{"formula": "metal-insulator-metal stack (amorphous Al2O3, TaN(001) electrodes)", "case": "model's 2 Al atoms bonded to three O and one N in the amorphous Al2O3 in a stack", "xc": "PBEsol on r2SCAN geometries", "remark": "atoms' shifts narrowly missed their lab check; one small model of the interface; the stack has a lower, rebuilt form; the shift's zero is unsure by a few tenths of an eV; the frozen core made Al's shifts 12% off in test molecules", "average Al 2p binding energy shift without final-state screening, with zero at the mean line in amorphous Al2O3 at a distance of 3 to 5.5 Å from the metal [eV]": -0.38, "minimum initial-state Al 2p core-level shift relative to the mean line in amorphous Al2O3 3 to 5.5 Å from the metal [eV]": -0.63, "maximum initial-state Al 2p core-level shift relative to the mean line in amorphous Al2O3 3 to 5.5 Å from the metal [eV]": -0.13}